Computed values

According to DFT (r2SCAN), W in an interstitial position in zinc-blende boron monoarsenide (neutral charge state) (remark: rough, as a distortion around the defect is nearly unstable) has an on-site force constant of W (in any direction) of 29.2 eV/Å².